DFT results

When Y2SnSe in Cmcm is calculated with r2SCAN, the V/N is 25.9 Å3/atom.